Simulation summary

Y₂IrPd₃Ga₄ [P-4m2, tetragonal] was studied in r2SCAN, where its D(E) averaged from about 0.4 eV below to about 0.4 eV above EF equals 0.504 states/eV per atom.
In₂Ga₂Al₂N₃AsP₂ [P1, triclinic] was studied in r2SCAN, where its D(E) averaged from about 0.4 eV below to about 0.4 eV above EF equals 0.092 states/eV per atom and its ΔH_mix relative to Ga₄Al₂N₃AsP₂ (R3) and In₄Al₂N₃AsP₂ (R3) equals -56.71 meV per atom.
Na substituting for Si in orthorhombic PtSi [Pnma] (1 in 16) was studied in rev-vdW-DF2, where its D(E) averaged from about 0.4 eV below to about 0.4 eV above EF equals 0.231 states/eV per atom.
Within PBEsol, a neutral In-on-Sn antisite in Mg9InSn2 [P4/mmm] (24-atom cell) (remark: doubtful) is found to have a D(E) averaged from about 0.4 eV below to about 0.4 eV above EF of 0.371 states/eV per atom.
W substituting for Hf in HfCoSi [Pnma] (1 in 8) was studied in PBEsol, where its D(E) averaged from about 0.4 eV below to about 0.4 eV above EF equals 0.631 states/eV per atom.
Within GFN1-xTB (tight binding), Zr replacing Ti in NiAs-type TiSe (1 in 18) is found to have a D(E) averaged from about 0.4 eV below to about 0.4 eV above EF of 3.730 states/eV per atom.
Mg₄Zn₃ [P6₃/m, hexagonal] was studied in r2SCAN, where its D(E) averaged from about 0.4 eV below to about 0.4 eV above EF equals 0.286 states/eV per atom.
Within r2SCAN, In replacing Sb in Yb₄Rh₇Sb₆ [Im-3m, cubic] (1 in 24) (remark: doubtful: two programs disagree under PBEsol) is found to have a D(E) averaged from about 0.4 eV below to about 0.4 eV above EF of 3.655 states/eV per atom.
Within LDA, a neutral In monovacancy in Y₆PtIn₂ [P-62m, hexagonal] (27-atom cell) is found to have a D(E) averaged from about 0.4 eV below to about 0.4 eV above EF of 1.432 states/eV per atom.
Fe substituting for Bi in Bi2O2Te [I4/mmm] (1 in 10) was studied in r2SCAN, where its D(E) averaged from about 0.4 eV below to about 0.4 eV above EF equals 0.184 states/eV per atom, its near-EF spin polarization equals -28.14 %, its total magnetization of the cell equals 4.339 Bohr magnetons and its maximum atom-resolved spin moment equals 3.626 Bohr magnetons.
Within HSE03, a neutral Ni monovacancy in Ti₂CoNiSi₂ [Pmc2₁, orthorhombic] (24-atom cell) (remark: doubtful: the average over energy may be far from the value at the Fermi level itself, and can even change the other way) is found to have a D(E) averaged from about 0.4 eV below to about 0.4 eV above EF of 0.539 states/eV per atom.
Zr3InN2 [P63/mmc] was studied in GAM, where its D(E) averaged from about 0.4 eV below to about 0.4 eV above EF equals 0.472 states/eV per atom.
A neutral Ti-on-In antisite in Ti₄ZnInN₂ [P-6m2, hexagonal] (32-atom cell) was studied in r2SCAN+D3(BJ), where its D(E) averaged from about 0.4 eV below to about 0.4 eV above EF equals 0.557 states/eV per atom.
Within r2SCAN+SOC, Re replacing Mo (6-fold site) in Mo₅Ge₃ [C2/c, monoclinic] (1 in 20) is found to have a D(E) averaged from about 0.4 eV below to about 0.4 eV above EF of 0.670 states/eV per atom.
Within LDA, LaCu7O12 [Im-3] is found to have a D(E) averaged from about 0.4 eV below to about 0.4 eV above EF of 0.503 states/eV per atom.
Au₆InBi₅ [R32, rhombohedral] was studied in HSE06, where its D(E) averaged from about 0.4 eV below to about 0.4 eV above EF equals 0.356 states/eV per atom.
NbTi₂SnS₈ [C2, monoclinic] was studied in v2-sregTM, where its D(E) averaged from about 0.4 eV below to about 0.4 eV above EF equals 0.347 states/eV per atom.
Within HSE06, Ga replacing B in MoB₃ [R-3m, rhombohedral] (1 in 24) is found to have a D(E) averaged from about 0.4 eV below to about 0.4 eV above EF of 0.096 states/eV per atom.
Within optB88-vdW, ZrSi2 [C2/c] is found to have a D(E) averaged from about 0.4 eV below to about 0.4 eV above EF of 0.273 states/eV per atom.
A neutral Hf monovacancy (site 2 of 2) in Hf₄ZnGaN₂ [P-6m2, hexagonal] (32-atom cell) was studied in HSE12s, where its D(E) averaged from about 0.4 eV below to about 0.4 eV above EF equals 0.313 states/eV per atom.
Zr₄Ta₂C₅ [C2/m, monoclinic] was studied in LDA, where its D(E) averaged from about 0.4 eV below to about 0.4 eV above EF equals 0.296 states/eV per atom.
Within r2SCAN, As replacing Bi in La₇Bi₂SbN₂ [I4/mmm, tetragonal] (1 in 4) is found to have a D(E) averaged from about 0.4 eV below to about 0.4 eV above EF of 0.732 states/eV per atom.
Within r2SCAN, CaIrGa₄ [Pmma, orthorhombic] is found to have a D(E) averaged from about 0.4 eV below to about 0.4 eV above EF of 0.233 states/eV per atom.
Within HSE06, a neutral Ru monovacancy (site 1 of 3) in La₂Ru₃CoGa₄ [P-4m2, tetragonal] (30-atom cell) is found to have a D(E) averaged from about 0.4 eV below to about 0.4 eV above EF of 0.453 states/eV per atom.
Within r2SCAN+SOC, Sc₃Hf₉Al₂₂Ga₂ [P1, triclinic] (far pair) is found to have a D(E) averaged from about 0.4 eV below to about 0.4 eV above EF of 0.329 states/eV per atom.
Within SOGGA, HfVGe [Fmmm, orthorhombic] is found to have a D(E) averaged from about 0.4 eV below to about 0.4 eV above EF of 0.579 states/eV per atom.
Within PBEsol, a neutral Hf monovacancy in HfMn₄Al [F-43m, cubic] (24-atom cell) is found to have a D(E) averaged from about 0.4 eV below to about 0.4 eV above EF of 1.299 states/eV per atom, a near-EF spin polarization of 11.64 % and a maximum atom-resolved spin moment of 0.618 Bohr magnetons.
Within r2SCAN+SOC, Cu substituting for Pd in Sc4RhPd2Ga [R-3m] (1 in 8) is found to have a D(E) averaged from about 0.4 eV below to about 0.4 eV above EF of 0.555 states/eV per atom.
Ti₄AuSbN₂ [P-6m2, hexagonal] was studied in r2SCAN, where its D(E) averaged from about 0.4 eV below to about 0.4 eV above EF equals 0.677 states/eV per atom.
Within OFR2, LaCo₂BP [I4mm, tetragonal] is found to have a D(E) averaged from about 0.4 eV below to about 0.4 eV above EF of 0.609 states/eV per atom.
Within r2SCAN, S replacing B (9-fold site) in Fe₃B₄ [Immm, orthorhombic] (1 in 20) is found to have a D(E) averaged from about 0.4 eV below to about 0.4 eV above EF of 0.464 states/eV per atom, a near-EF spin polarization of -29.37 %, a total magnetization of the cell of 27.81 Bohr magnetons and a maximum atom-resolved spin moment of 2.503 Bohr magnetons.
Within optPBE-vdW, Ta replacing Zr in MgZrAu₆ [C2/m, monoclinic] (1 in 4) is found to have a D(E) averaged from about 0.4 eV below to about 0.4 eV above EF of 0.385 states/eV per atom.